Computed values

cubic GaIrLi2 [#216] was studied in r²SCAN, where its net magnetic moment μ equals 0.00 μB/atom.
tau-boride Co21Zr2B6 was studied in r²SCAN, where its net magnetic moment μ equals 0.95 μB/atom.
orthorhombic In3Ag3Ba [#59] was studied in r²SCAN+rVV10, where its net magnetic moment μ equals 0.00 μB/atom.
Within r²SCAN+rVV10, monoclinic GeTeS [#14] is found to have a net magnetic moment μ of 0.00 μB/atom.